First-principles data

We ran rev-vdW-DF2 with spin-orbit coupling on MoSe2 (3 layers, stacked AbA BcB CaC) (sites lettered from the bottom, anions in capitals, doped by two symmetric gates, carriers at 300 K, atoms held fixed) (remark: not checked against measurements) and found that its share of the carriers on layer 1 from the bottom with 3×10¹³ holes per cm² is 0.18, its share of the carriers on layer 2 from the bottom with 3×10¹³ holes per cm² is 0.51, its share of the carriers on layer 3 from the bottom with 3×10¹³ holes per cm² is 0.32, its share of the carriers on layer 1 from the bottom with 1×10¹³ holes per cm² is 0.15, its share of the carriers on layer 2 from the bottom with 1×10¹³ holes per cm² is 0.56 and its share of the carriers on layer 3 from the bottom with 1×10¹³ holes per cm² is 0.29. When an AbA-CbC-stacked antiparallel bilayer with WS2 on top of MoS2 (sites lettered from the bottom, anions in capitals, strained to a common lattice, doped by two symmetric gates, carriers at 300 K, atoms held fixed) is calculated with r2SCAN+rVV10 (remark: not checked against measurements), the share of the carriers on layer 1 from the bottom with 3×10¹³ holes per cm² is 0.42, the share of the carriers on layer 2 from the bottom with 3×10¹³ holes per cm² is 0.58, the share of the carriers on layer 1 from the bottom with 1×10¹³ holes per cm² is 0.40, the share of the carriers on layer 2 from the bottom with 1×10¹³ holes per cm² is 0.60, the share of the carriers on layer 1 from the bottom with 0.3×10¹³ holes per cm² is 0.39 and the share of the carriers on layer 2 from the bottom with 0.3×10¹³ holes per cm² is 0.61.